Within DFT (PBE), AuCu3OS (R3m) is found to have a calculated minimum direct energy gap of 1.146 eV.
Pt₆GeGa₂ (P6̄) was studied in PET-MAD-S 1.6 (machine-learned potential), where its modulus of rigidity (Hill average) equals 23.49 GPa, its modulus of elasticity (Hill average) equals 67.50 GPa, its stiffness matrix element C11 equals 203.7 GPa, its stiffness matrix element C12 equals 187.0 GPa, its stiffness matrix element C13 equals 159.2 GPa and its stiffness matrix element C33 equals 197.2 GPa.
Within DFT (PBE), a (0001) slab of beta-Si₃N₄ (7.3 Å film) is found to have an E_vac − E_VBM of 5.8 eV.
A 2D form of TiSnSe₂Te₂ (Pm) (1 layer) was studied in r2SCAN+rVV10, where its mean density of states in a window of roughly ±0.2 eV centred on EF equals 0.191 states/eV per atom.
Within DFT (PBEsol), a (112̄0) slab of NaBiS₂ (R3̄m) (8.0 Å film) is found to have a γ_surf of 0.5 J m-2.
Within DFT (PBEsol), a 2D form of Sb₂SeTe₂ is found to have a unit cell dimension a of 4.155 angstrom and a geometric thickness (center to center of the outermost atoms) of 7.226 angstrom.
The point defect V_Sn× (site 1 of 3) in Sn₃SiGe₄ (P3m1) (32-atom cell, from the pure elements) was studied in DFT (PBE), where its energy of formation equals 2.3 eV.
Within rev-vdW-DF2, a (110) slab of TiWGe₂Si₂ (F222) (6.2 Å film) (remark: doubtful: it includes the strain energy of another functional's geometry) is found to have a γ_surf of 2.0 J m-2.